{"compound": "Li4OI2", "space_group": "I4/mmm", "system": "(001) surface", "method": "r2SCAN+D4", "ionisation energy [eV]": 6.3}
{"compound": "Ca₂GaSnN", "space_group": "P2₁/m", "system": "(012) slab", "method": "r2SCAN+rVV10", "ionisation energy [eV]": 3.5}
{"compound": "ordered CdTe₀.₂S₀.₈", "space_group": "I-4", "system": "(120) slab", "method": "r2SCAN meta-GGA", "ionisation energy [eV]": 6.0}
{"compound": "YInSe₃", "space_group": "Pnma", "system": "(001) slab", "method": "r2SCAN+rVV10", "ionisation energy [eV]": 5.6}
{"compound": "HfSe₃", "space_group": "P2₁/m", "system": "(001) slab", "method": "r2SCAN+D4", "ionisation energy [eV]": 5.6}
{"compound": "AgGa5O8", "space_group": "F-43m", "system": "(100) surface", "method": "r2SCAN+rVV10", "ionisation energy [eV]": 5.3}
{"compound": "CaLaFeSnO₆", "space_group": "Pc", "system": "(010) slab", "method": "r2SCAN meta-GGA", "ionisation energy [eV]": 5.5}
{"compound": "La₂ZnNiO₆", "space_group": "R-3", "system": "(10-14) slab, no spin", "method": "r2SCAN meta-GGA", "ionisation energy [eV]": 6.3}